{"formula": "shorted capacitor of wurtzite Al0.67Sc0.33N (0001) on Pt(111) and under Zr-ended ZrN(111)", "case": "8 cation planes thick, ordered alloy with zigzag chains of the rarer cation, fcc Pt and rock-salt ZrN strained to fit the film, abrupt single-domain model", "xc": "PBEsol on r2SCAN+rVV10 geometries", "remark": "not checked against measurements; a band edge may be pinned at the Fermi level", "difference between the polarities in the two interfaces' mean electron barrier (polarized up minus down) [eV]": -0.56}
{"formula": "a shorted capacitor of polar (Pca21) ZrO2 (111) between Ru(0001) electrodes", "case": "6 cation planes thick, hcp Ru strained to fit the film, abrupt single-domain model, polarization counted from cubic fluorite, with 1/2 N added for each outermost cation at its top interface", "xc": "LDA on r2SCAN+rVV10 geometries", "remark": "not checked against measurements", "difference between the polarities in the two interfaces' mean electron barrier (polarized up minus down) [eV]": -0.02, "energy difference between the polarities (polarized up minus down) [J/m²]": -0.46}
{"formula": "RuAl(110)/FE-Hf₀.₅Zr₀.₅O₂(001) (Pca2_1)/RuAl(110) junction at zero bias (short circuit)", "case": "8 cation planes thick, ordered alloy, CsCl-type RuAl strained to fit the film, abrupt single-domain model, polarization counted from cubic fluorite, with 1/2 O added for each outermost cation at its top interface", "xc": "PBEsol on r2SCAN+rVV10 geometries", "remark": "not checked against measurements", "difference between the polarities in the two interfaces' mean electron barrier (polarized up minus down) [eV]": -0.02, "energy difference between the polarities (polarized up minus down) [J/m²]": -0.25}
{"formula": "Mo(110)/wz-Al₀.₆₇Sc₀.₃₃N(0001)/Mo(110) heterostructure under short-circuit conditions", "case": "8 cation planes thick, ordered alloy with zigzag chains of the rarer cation, bcc Mo strained to fit the film, abrupt single-domain model, with Hf in place of all the outermost cations at its top interface", "xc": "LDA on r2SCAN+rVV10 geometries", "remark": "not checked against measurements", "difference between the polarities in the two interfaces' mean electron barrier (polarized up minus down) [eV]": -0.24, "energy difference between the polarities (polarized up minus down) [J/m²]": -1.02}
{"formula": "MFM capacitor at V = 0 (film: Pca21 ZrO₂ (001), both electrodes: W (110))", "case": "8 cation planes thick, bcc W strained to fit the film, abrupt single-domain model, polarization counted from cubic fluorite, with 1/2 F added for each outermost cation at its top interface", "xc": "r2SCAN+rVV10", "remark": "not checked against measurements", "difference between the polarities in the two interfaces' mean electron barrier (polarized up minus down) [eV]": 0.06, "energy difference between the polarities (polarized up minus down) [J/m²]": -0.08, "voltage on the top electrode that makes both polarities equally stable (to first order) [V]": 0.07}
{"formula": "polar orthorhombic Hf₀.₅Zr₀.₅O₂(111) thin film (space group Pca2_1) with rhodium (111) top and bottom electrodes shorted together", "case": "6 cation planes thick, ordered alloy, fcc Rh strained to fit the film, abrupt single-domain model, polarization counted from cubic fluorite, with 1/2 N added for each outermost cation at its top interface", "xc": "TASK on r2SCAN+rVV10 geometries", "remark": "not checked against measurements", "difference between the polarities in the two interfaces' mean electron barrier (polarized up minus down) [eV]": -0.20}
{"formula": "short-circuited TiN(111)/Hf₀.₅Zr₀.₅O₂(001)/TiN(111) capacitor with a polar Pca2_1 film and Ti-terminated electrodes", "case": "8 cation planes thick, ordered alloy, rock-salt TiN strained to fit the film, abrupt single-domain model, polarization counted from cubic fluorite, with Ru in place of the metal of the electrode's first plane at its top interface", "xc": "LDA on r2SCAN+rVV10 geometries", "remark": "not checked against measurements", "difference between the polarities in the two interfaces' mean electron barrier (polarized up minus down) [eV]": 0.93, "energy difference between the polarities (polarized up minus down) [J/m²]": -1.12}
{"formula": "shorted BaTiO₃-based FeCAP (P4mm phase, (001) orientation) with Pt(001) electrodes", "case": "17 cation planes, BaO termination, platinum (fcc) strained to fit the film, abrupt single-domain model, strontium replacing every outermost cation at the top interface", "xc": "LDA on r2SCAN+rVV10 geometries", "remark": "not checked against measurements", "difference between the polarities in the two interfaces' mean electron barrier (polarized up minus down) [eV]": -0.37, "energy difference between the polarities (polarized up minus down) [J/m²]": 0.34}